Computed values

At the r²SCAN+rVV10 with HSE06 band edges level, the LaOF(100)/ZnTe(100) interface shows a valence band lineup (LaOF measured from ZnTe) of -2.85 eV and a conduction band lineup (LaOF measured from ZnTe) of 1.51 eV.
At the r²SCAN+rVV10 with HSE06 band edges level, Pa-3 MgTe2(110) on P21/c As2S3(010) shows a valence band lineup (MgTe2 measured from As2S3) of 1.00 eV and a conduction band lineup (MgTe2 measured from As2S3) of 0.04 eV.
At the r²SCAN+rVV10 level, ZrH2(101) with a NdMg2(110) overlayer shows a work of separation of 1.74 J/m2, a d_min (film–substrate) of 2.04 Å and a Φ(NdMg2) − Φ(ZrH2) of -0.56 eV.
At the r²SCAN+rVV10 with HSE06 band edges level, R-3c Fe2O3(10-11) on P2/c InTaO4(010) shows a valence band lineup (Fe2O3 measured from InTaO4) of 1.06 eV and a conduction band lineup (Fe2O3 measured from InTaO4) of -0.86 eV.
According to DFT-r2SCAN, Si(001)/HfSi2(010) heterointerface with C atoms occupying Si sites (1.69×10¹⁴/cm²) (remark: another sort of site lies lower; the contact is strongly strained; a lone dopant may differ; an idealized interface; this method failed its lab check) has an E(Si site, interior of Si) − E(main interface site) of 0.37 eV, an energy at the substitutional site in the seventh Si atomic layer relative to the main interface site of 0.34 eV, a relative energy (Si site in the 3rd Si atomic layer vs. main interface site) of 0.29 eV, a ΔE (substituting for Si in Si atomic layer 2, relative to the main interface site) of 0.32 eV, a ΔE vs. main interface site (Si site, atomic layer 1 of Si) of 0.00 eV and an energy of an interstitial at the interface relative to the main interface site of -0.14 eV.
At the HSE06+SOC level, AlSb0.125P0.875/Sn0.125Ge0.875, (110) orientation, at the in-plane lattice constant of Ge (remark: this method failed a lab check: barrier for electrons) shows a conduction band lineup (Sn0.125Ge0.875 measured from AlSb0.125P0.875) of 0.051 eV.
According to DFT-r2SCAN, Ge(001)/NiGe(212) heterointerface with Se atoms occupying Ge sites (1.55×10¹⁴/cm²) (remark: the Fermi level reaches a band edge; an idealized interface; this method failed its lab check) has an electron SBH of 0.16 eV and a hole barrier height of 0.20 eV.
According to r²SCAN with HSE06 band edges, Li deposited on c-BN(001) (remark: this method failed its lab check) has a Schottky barrier Φn of 2.99 eV and a Schottky barrier Φp of 2.79 eV.